r2SCAN ΔSCF on r2SCAN+rVV10 geometries predicts that a surface Zn atom (bonded to 3 O, and to O of the adsorbate; 1.7 Å below the adsorbate-free surface's top heavy atom) beside intact adsorbed RuO4 on bare amorphous InGaZnO4 substrate (coverage 0.86 × 10¹⁴ cm⁻²) (remark: its lab check passed, but had no case like this; one small patch, and a learned potential made the glass) has a core-level Zn 2p3/2 binding-energy shift (relative to the substrate's own line) of 0.58 eV, an initial-state part of the Zn 2p3/2 shift (relative to the substrate's own line) of 0.73 eV and a final-state (screening) part of the Zn 2p3/2 shift (relative to the substrate's own line) of -0.15 eV.